DFT results

B4Y [P4/mbm], r2SCAN structure by PBEsol + Boltzmann transport with a constant mean free path (remark: the same calculation in r2SCAN missed its lab check; so anisotropic that a polycrystal's value can lie far from the mean) => ordinary Hall coefficient R_0 at 295 K in a weak field parallel to a (negative for electron-like carriers) -1.57 ×10⁻¹⁰ m³/C, 295 K low-field ordinary Hall coefficient (B along c, electrons negative, holes positive) -14.3 ×10⁻¹⁰ m³/C, orientationally averaged weak-field ordinary Hall coefficient at 295 K -5.81 ×10⁻¹⁰ m³/C
Rh8Zn5B4 [Cmmm], r2SCAN structure, axes c < a < b by HSE06 + Boltzmann transport with a constant mean free path (remark: the same calculation in r2SCAN missed its lab check; so anisotropic that a polycrystal's value can lie far from the mean) => ordinary Hall coefficient R_0 at 295 K in a weak field parallel to a (negative for electron-like carriers) 3.11 ×10⁻¹⁰ m³/C, ordinary low-field Hall coefficient R_H for B ∥ b at 295 K (negative for electrons) 2.72 ×10⁻¹⁰ m³/C, 295 K low-field ordinary Hall coefficient (B along c, electrons negative, holes positive) -1.22 ×10⁻¹⁰ m³/C, orientationally averaged weak-field ordinary Hall coefficient at 295 K 1.54 ×10⁻¹⁰ m³/C
CsCl-type MgPd, r2SCAN structure by r²SCAN + SOC + Boltzmann transport with a constant relaxation time (remark: the same calculation in r2SCAN missed its lab check on Hall coefficients for a constant mean free path; the lattice has imaginary phonons at 295 K in one or more functionals) => ordinary Hall coefficient R_0 in the weak-field limit at 295 K (negative for electron-like carriers) -0.309 ×10⁻¹⁰ m³/C
Pb3Sr2 [P4/mbm], r2SCAN structure by LAK + Boltzmann transport with a constant relaxation time (remark: the same calculation in r2SCAN missed its lab check on Hall coefficients for a constant mean free path) => ordinary Hall coefficient R_0 at 295 K in a weak field parallel to a (negative for electron-like carriers) 0.358 ×10⁻¹⁰ m³/C, 295 K low-field ordinary Hall coefficient (B along c, electrons negative, holes positive) 11.8 ×10⁻¹⁰ m³/C, orientationally averaged weak-field ordinary Hall coefficient at 295 K 4.16 ×10⁻¹⁰ m³/C
fcc Cs, r2SCAN structure by LAK + Boltzmann transport with a constant mean free path (remark: the same calculation in r2SCAN missed its lab check) => ordinary Hall coefficient R_0 in the weak-field limit at 295 K (negative for electron-like carriers) -7.57 ×10⁻¹⁰ m³/C
C15 Al2Ca, r2SCAN structure by r²SCAN + Boltzmann transport with a constant mean free path (remark: this method missed its lab check) => ordinary Hall coefficient R_0 in the weak-field limit at 295 K (negative for electron-like carriers) 3.18 ×10⁻¹⁰ m³/C
AlB2Ir5Mg2 [P4/mbm], r2SCAN structure by r²SCAN + SOC + Boltzmann transport with a constant mean free path (remark: the same calculation in r2SCAN missed its lab check; a component's sign depends on the scattering that is assumed; so anisotropic that a polycrystal's value can lie far from the mean) => ordinary Hall coefficient R_0 at 295 K in a weak field parallel to a (negative for electron-like carriers) 2.56 ×10⁻¹⁰ m³/C, 295 K low-field ordinary Hall coefficient (B along c, electrons negative, holes positive) 2.98 ×10⁻¹⁰ m³/C, orientationally averaged weak-field ordinary Hall coefficient at 295 K 2.70 ×10⁻¹⁰ m³/C
hexagonal Laves phase Os2Y, r2SCAN structure by HSE06 + Boltzmann transport with a constant mean free path (remark: the same calculation in r2SCAN missed its lab check; a component's sign depends on the scattering that is assumed) => ordinary Hall coefficient R_0 at 295 K in a weak field parallel to a (negative for electron-like carriers) 0.377 ×10⁻¹⁰ m³/C, 295 K low-field ordinary Hall coefficient (B along c, electrons negative, holes positive) -0.748 ×10⁻¹⁰ m³/C, orientationally averaged weak-field ordinary Hall coefficient at 295 K 0.002 ×10⁻¹⁰ m³/C
SrMg [Pm-3m], r2SCAN structure by PBEsol + Boltzmann transport with a constant mean free path (remark: the same calculation in r2SCAN missed its lab check) => ordinary Hall coefficient R_0 in the weak-field limit at 295 K (negative for electron-like carriers) 1.27 ×10⁻¹⁰ m³/C
ScPd [Pm-3m] by RPBE + Boltzmann transport with electron-phonon scattering (remark: the same calculation in r2SCAN missed its lab check on Hall coefficients for a constant mean free path; the phonons aren't converged) => ordinary Hall coefficient R_0 in the weak-field limit at 295 K (negative for electron-like carriers) -0.348 ×10⁻¹⁰ m³/C, lattice-scattering-limited Hall mobility at 295 K 3.3 cm2/V·s
HfRuGe [P-62m], r2SCAN structure by LAK + Boltzmann transport with a constant relaxation time (remark: the same calculation in r2SCAN missed its lab check on Hall coefficients for a constant mean free path; a component's sign depends on the scattering that is assumed; so anisotropic that a polycrystal's value can lie far from the mean) => ordinary Hall coefficient R_0 at 295 K in a weak field parallel to a (negative for electron-like carriers) 0.336 ×10⁻¹⁰ m³/C, 295 K low-field ordinary Hall coefficient (B along c, electrons negative, holes positive) -13.8 ×10⁻¹⁰ m³/C, orientationally averaged weak-field ordinary Hall coefficient at 295 K -4.37 ×10⁻¹⁰ m³/C
BaNi2P2 [I4/mmm], r2SCAN structure by PBEsol + Boltzmann transport with a constant mean free path (remark: the same calculation in r2SCAN missed its lab check; a component's sign depends on the scattering that is assumed; so anisotropic that a polycrystal's value can lie far from the mean) => ordinary Hall coefficient R_0 at 295 K in a weak field parallel to a (negative for electron-like carriers) -1.01 ×10⁻¹⁰ m³/C, 295 K low-field ordinary Hall coefficient (B along c, electrons negative, holes positive) 0.517 ×10⁻¹⁰ m³/C, orientationally averaged weak-field ordinary Hall coefficient at 295 K -0.503 ×10⁻¹⁰ m³/C
L12 LuPd3, r2SCAN structure by LAK + Boltzmann transport with a constant mean free path (remark: the same calculation in r2SCAN missed its lab check) => ordinary Hall coefficient R_0 in the weak-field limit at 295 K (negative for electron-like carriers) 1.68 ×10⁻¹⁰ m³/C
BaSb3 [C2/m], r2SCAN structure, axes c < b < a by HSE06 + Boltzmann transport with a constant relaxation time (remark: the same calculation in r2SCAN missed its lab check on Hall coefficients for a constant mean free path; without dispersion, so weakly bound layers or chains may lie too far apart; its Fermi surface is small, so slight doping could change this greatly; the mean Hall coefficient's sign depends on the scattering that is assumed; so anisotropic that a polycrystal's value can lie far from the mean) => orientationally averaged weak-field ordinary Hall coefficient at 295 K -2.41 ×10⁻¹⁰ m³/C
BaCd11 [I41/amd], r2SCAN structure by r²SCAN + SOC + Boltzmann transport with a constant relaxation time (remark: the same calculation in r2SCAN missed its lab check on Hall coefficients for a constant mean free path; the mean Hall coefficient's sign depends on the scattering that is assumed) => ordinary Hall coefficient R_0 at 295 K in a weak field parallel to a (negative for electron-like carriers) -2.30 ×10⁻¹⁰ m³/C, 295 K low-field ordinary Hall coefficient (B along c, electrons negative, holes positive) -3.96 ×10⁻¹⁰ m³/C, orientationally averaged weak-field ordinary Hall coefficient at 295 K -2.85 ×10⁻¹⁰ m³/C
B2 BeCu, r2SCAN structure by LAK + Boltzmann transport with a constant relaxation time (remark: the same calculation in r2SCAN missed its lab check on Hall coefficients for a constant mean free path) => ordinary Hall coefficient R_0 in the weak-field limit at 295 K (negative for electron-like carriers) 0.329 ×10⁻¹⁰ m³/C
MgZn2-type Re2Zr, r2SCAN structure by HSE06 + Boltzmann transport with a constant relaxation time (remark: the same calculation in r2SCAN missed its lab check on Hall coefficients for a constant mean free path) => ordinary Hall coefficient R_0 at 295 K in a weak field parallel to a (negative for electron-like carriers) -0.929 ×10⁻¹⁰ m³/C, 295 K low-field ordinary Hall coefficient (B along c, electrons negative, holes positive) 4.66 ×10⁻¹⁰ m³/C, orientationally averaged weak-field ordinary Hall coefficient at 295 K 0.935 ×10⁻¹⁰ m³/C
Al12Mo [Im-3], r2SCAN structure by HSE06 + Boltzmann transport with a constant mean free path (remark: the same calculation in r2SCAN missed its lab check) => ordinary Hall coefficient R_0 in the weak-field limit at 295 K (negative for electron-like carriers) -5.84 ×10⁻¹⁰ m³/C
MnP-type TeZr, r2SCAN structure, axes b < c < a by HSE06 + Boltzmann transport with a constant mean free path (remark: the same calculation in r2SCAN missed its lab check) => ordinary Hall coefficient R_0 at 295 K in a weak field parallel to a (negative for electron-like carriers) -23.8 ×10⁻¹⁰ m³/C, ordinary low-field Hall coefficient R_H for B ∥ b at 295 K (negative for electrons) 14.7 ×10⁻¹⁰ m³/C, 295 K low-field ordinary Hall coefficient (B along c, electrons negative, holes positive) -30.3 ×10⁻¹⁰ m³/C, orientationally averaged weak-field ordinary Hall coefficient at 295 K -13.1 ×10⁻¹⁰ m³/C
GeP3 [R-3m], r2SCAN structure by HSE06 + Boltzmann transport with a constant mean free path (remark: the same calculation in r2SCAN missed its lab check) => ordinary Hall coefficient R_0 at 295 K in a weak field parallel to a (negative for electron-like carriers) -2.26 ×10⁻¹⁰ m³/C, 295 K low-field ordinary Hall coefficient (B along c, electrons negative, holes positive) -2.28 ×10⁻¹⁰ m³/C, orientationally averaged weak-field ordinary Hall coefficient at 295 K -2.26 ×10⁻¹⁰ m³/C
Cu3Au-type Ir3Ta, r2SCAN structure by r²SCAN + SOC + Boltzmann transport with a constant mean free path (remark: the same calculation in r2SCAN missed its lab check) => ordinary Hall coefficient R_0 in the weak-field limit at 295 K (negative for electron-like carriers) 0.654 ×10⁻¹⁰ m³/C
Ca5Si3 [I4/mcm], r2SCAN structure by r²SCAN + Boltzmann transport with a constant mean free path (remark: this method missed its lab check; the structure isn't fully relaxed; the mean Hall coefficient's sign depends on the scattering that is assumed; the bands' parts of the mean Hall coefficient nearly cancel, so unequal scattering could change even its sign) => ordinary Hall coefficient R_0 at 295 K in a weak field parallel to a (negative for electron-like carriers) 29.1 ×10⁻¹⁰ m³/C, 295 K low-field ordinary Hall coefficient (B along c, electrons negative, holes positive) -49.7 ×10⁻¹⁰ m³/C, orientationally averaged weak-field ordinary Hall coefficient at 295 K 2.83 ×10⁻¹⁰ m³/C
B2Mo2Os [Pnnm], r2SCAN structure, axes c < a < b by HSE06 + Boltzmann transport with a constant mean free path (remark: the same calculation in r2SCAN missed its lab check) => ordinary Hall coefficient R_0 at 295 K in a weak field parallel to a (negative for electron-like carriers) -2.75 ×10⁻¹⁰ m³/C, ordinary low-field Hall coefficient R_H for B ∥ b at 295 K (negative for electrons) -0.239 ×10⁻¹⁰ m³/C, 295 K low-field ordinary Hall coefficient (B along c, electrons negative, holes positive) -0.444 ×10⁻¹⁰ m³/C, orientationally averaged weak-field ordinary Hall coefficient at 295 K -1.14 ×10⁻¹⁰ m³/C
B3ClLa2 [P-6m2], r2SCAN structure by HSE06 + Boltzmann transport with a constant mean free path (remark: the same calculation in r2SCAN missed its lab check; the mean Hall coefficient's sign depends on the scattering that is assumed) => ordinary Hall coefficient R_0 at 295 K in a weak field parallel to a (negative for electron-like carriers) 1.65 ×10⁻¹⁰ m³/C, 295 K low-field ordinary Hall coefficient (B along c, electrons negative, holes positive) 10.8 ×10⁻¹⁰ m³/C, orientationally averaged weak-field ordinary Hall coefficient at 295 K 4.70 ×10⁻¹⁰ m³/C